DFT results

According to r2SCAN on r2SCAN+rVV10 geometries, a surface Si atom (bonded to 3 O, and to C of the adsorbate; 1.4 Å below the adsorbate-free surface's top heavy atom) beside reacted HfCp2Me2 (split into C11H13Hf (on O) and CH3 (on Si)) on dried amorphous SiO2, with strained, exposed Si and 1.4 free OH per nm² (coverage 0.69 per nm²) (remark: one small patch, and a learned potential made the glass; the surface is metastable, as it has a lower form; other products may be lower) has a Q<sub>Bader</sub> of Si (ground state) of 3.11 e and a final-state Bader charge of Si, including the core-hole charge of 2.95 e.
At the r2SCAN on r2SCAN+rVV10 geometries level, a surface Si atom (bonded to 3 Si, and to O of the adsorbate; 0.1 Å above the adsorbate-free surface's top heavy atom) beside reacted acetylacetone (enol) (turned into C5H9O2 (with H from the slab, on Si)) on H-terminated Si(110) (one H per top-layer Si atom) (coverage 0.80 per nm²) (remark: other products may be lower) shows a Q<sub>Bader</sub> of Si (ground state) of 0.88 e and a final-state Bader charge of Si, including the core-hole charge of -0.35 e.